With AM05, we obtain for orthorhombic ordered CaHf1.5Zr0.5Ir2 in C222, #21 (remark: doubtful: it includes the strain energy of another functional's geometry) a ΔE_mix vs. I4/mmm CaHf2Ir2 and I4/mmm CaZr2Ir2 of 0.741 meV atom⁻¹.